HSE06@PBE predicts that zincblende GeSi (space group F$\bar{4}$3m) has a theoretical band gap of 1.09 eV. As measured, Si0.5Ge0.5 (alloy, amorphous) has an optical gap of 1.45 eV (film, hydrogenated a-Si,Ge:H, about 50 at.% Ge, glow discharge, Tauc plot).